Tl2MnBr3F [Immm] by HSE06 => calculated minimum direct energy gap 2.77 eV, calculated band-gap energy (incl. SOC) 2.49 eV
Rb2CdP2O6 [R-3m] by HSE06 => calculated minimum direct energy gap 5.24 eV, calculated band-gap energy (incl. SOC) 5.02 eV
Al4GeO8 [C2/m, No. 12] by GW (G0W0 from r²SCAN) => calculated minimum direct energy gap 7.34 eV, spectral weight of the quasiparticle peak at the VBM 0.80, quasiparticle weight at the conduction band minimum 0.86, calculated band-gap energy (incl. SOC) 7.28 eV, calculated spin-orbit-corrected direct band-gap energy 7.34 eV
In2PaTaO8 [Cmmm, No. 65] by HSE06 => calculated minimum direct energy gap 4.58 eV, calculated band-gap energy (incl. SOC) 4.46 eV, calculated spin-orbit-corrected direct band-gap energy 4.46 eV
dibismuth triselenide [R-3c, No. 167] by HSE06 => calculated minimum direct energy gap 1.31 eV, calculated band-gap energy (incl. SOC) 0.46 eV, calculated spin-orbit-corrected direct band-gap energy 0.53 eV [measured: Bi2Se3 (tetradymite, R-3m): band gap = 0.27 eV (298 K)]
PbErInCl6 [P-31c, No. 163] by HSE06 (remark: 4f levels left out) => calculated minimum direct energy gap 4.31 eV
Bi3B6O14 [P1, No. 1] by r2SCAN => calculated minimum direct energy gap 0.41 eV, calculated band-gap energy (incl. SOC) 0.18 eV
Ti2MoS4 [C2/m, No. 12] by HSE06 => calculated minimum direct energy gap 0.64 eV
NaCrW2O8 [P2/c, No. 13] by HSE06 => calculated minimum direct energy gap 3.48 eV, calculated band-gap energy (incl. SOC) 3.45 eV
Sr3Si2As4 [C2/c, No. 15] by HSE06 => calculated minimum direct energy gap 1.49 eV, calculated band-gap energy (incl. SOC) 1.47 eV
MgMn2(PO4)2 [Amm2, No. 38] by r²SCAN+U => calculated minimum direct energy gap 3.91 eV
CeInGa2I6 [R3, No. 146] by HSE06 => calculated minimum direct energy gap 2.87 eV